Calculated properties

(100)-oriented Cd$_{2}$ZnSSe$_{2}$ surface (space group No. 119), slab thickness = 8.4 Å
functional: DFT-PBE
E$_{surf}$: 0.30 J m⁻²

(0001)-oriented W$_{4}$Mo surface (space group No. 166), slab thickness = 13.7 Å
functional: PW91
mean density of states in a window of roughly ±0.2 eV centred on E$_{F}$: 0.574 states/eV per atom

orthorhombic tridymite (SiO2) (space group C2221), (110) surface, 4.4 Å film
functional: HSE06@PBE
IP: 9.74 eV
measured: SiO2 (amorphous): ionisation energy 9.4 eV

NaSnSb (space group No. 186), neutral tin on the sodium site, relative to the pure elements, supercell of 24 atoms
functional: PET-OMat-S+D3(BJ) (machine-learned potential)
defect formation enthalpy ΔH$_{f}$: 1.34 eV